At the MACE-MPA-0 (machine-learned potential) level, MnP-type PdSi (Pnma) shows an incompressibility of 145 GPa.
According to PET-OMat-S (machine-learned potential), Co₁₀RhIr₅ (C222, no. 21) has an incompressibility of 147 GPa.
At the Stillinger-Weber (force field) level, Zn₂CdSTe₂ (Imm2, no. 44) shows an incompressibility of 60 GPa.
At the PET-OMat-S (machine-learned potential) level, Ti2W2Ru6CoNi5 (I-42m) shows an incompressibility of 236 GPa.
According to GGA-PBEsol, In₄La₅Sr (P4/mmm, no. 123) has an incompressibility of 35 GPa.
At the PET-OMat-S (machine-learned potential) level, Ca3NiCu (P21/m) shows an incompressibility of 34 GPa.
According to WC, ZnAuCsTe₂ (Cmme, no. 67) has an incompressibility of 22 GPa.
According to PET-OMat-S (machine-learned potential), Y₅Te (P4/mmm, no. 123) has an incompressibility of 42 GPa.